{"formula": "monoclinic Ag2N2C2SO", "sg": "No. 6", "xc": "DFT-r2SCAN", "electron effective mass [m_e]": 0.68}
{"formula": "tetragonal Pt-Zn compound PtZn3", "sg": "No. 139", "case": "silver substitutional on platinum (Ag_Pt), site fraction 1/9", "xc": "HISS", "near-Fermi-level density of states (DOS, window half-width ≈ 0.4 eV) [states/eV per atom]": 0.164}